Within r2SCAN meta-GGA, Cu2SiO3 (space group Amm2) is found to have a volume of 18 Å3/atom.
MgNiO2 (space group P4/mmm) was studied in HSE06 hybrid DFT, where its formation energy equals -2.2 eV per atom.
Interstitial Cl in ilmenite-type MgGeO3 (space group R-3) was studied in r²SCAN, against HSE06's band edges, where its donor CTL below the CB minimum equals 2.38 eV, its acceptor energy level EA measured from the top of the valence band equals 3.56 eV and its deepest defect level measured from the nearest band edge equals 2.38 eV.
La3SbO7 (space group Cmcm) was studied in r2SCAN meta-GGA, where its formation energy equals -3.2 eV per atom.